| crystal | symmetry | functional | result |
|---|---|---|---|
| orthorhombic Ni2Co5V | No. 47 | r2SCAN | net spin moment 1.21 μB/atom |
| WMoF6 | P2/c | r2SCAN | maximum local moment m_max 1.67 μ_B; net magnetization 0.00 T; magnetic energy difference ΔE = E_other − EFM (lowest-energy other order) -49 meV per magnetic atom |